Calculated properties

* langasite-type SNGS: DFT (r2SCAN) ordinary index of refraction no (E ⊥ c) 1.792, refractive index nc (E ∥ c) 1.866
* NaI3O8 in P-4: DFT (r2SCAN) ordinary index of refraction no (E ⊥ c) 1.992, refractive index nc (E ∥ c) 1.820
* MgS₇Y₄ in Cm: DFT (r2SCAN) RI for light linearly polarised in the direction θ = 35° (from z), φ = 0° (from x) 2.448, RI for light linearly polarised in the direction θ = 55° (from z), φ = 180° (from x) 2.490, refractive index nb (E ∥ b) 2.545
* P₁₀Zn₇ in Fdd2: DFT (r2SCAN) refractive index for light polarized along the a axis 3.382, refractive index nb (E ∥ b) 3.563, refractive index nc (E ∥ c) 3.459
* Mg₃SeTe₂ in Cc: DFT (r2SCAN) RI for light linearly polarised in the direction θ = 59° (from z), φ = 0° (from x) 2.186, refractive index nb (E ∥ b) 2.187, RI for light linearly polarised in the direction θ = 31° (from z), φ = 180° (from x) 2.189
* BaSrMgSbAs in Cmc21: r²SCAN and r²SCAN+rVV10 refractive index for light polarized along the a axis 2.939, refractive index nb (E ∥ b) 2.846, refractive index nc (E ∥ c) 2.913
* AgO₄VZn in I4̄: DFT (r2SCAN) ordinary index of refraction no (E ⊥ c) 1.943, refractive index nc (E ∥ c) 2.038
* gallium monoxide (GaO) in P4₁2₁2: DFT (r2SCAN) ordinary index of refraction no (E ⊥ c) 1.897, refractive index nc (E ∥ c) 2.018